With DD-PBE0 on HSE06 geometries, we obtain for the point defect Nᵢ in α-Al₂O₃ (defect charge +2, electron spin 1/2, point symmetry ~C1) (remark: a lower, rearranged state exists) a net unpaired spin on all aluminum atoms combined of 0.02 electrons, a net unpaired spin on all nitrogen atoms combined of 0.70 electrons and a net unpaired spin on all oxygen atoms combined of 0.28 electrons.
With HSE06, we obtain for the point defect V_N in Al1 N1 (q = -2, S = 1/2, approximate Cs symmetry) a net unpaired spin on all aluminum atoms combined of 0.72 electrons and a net unpaired spin on all nitrogen atoms combined of 0.28 electrons.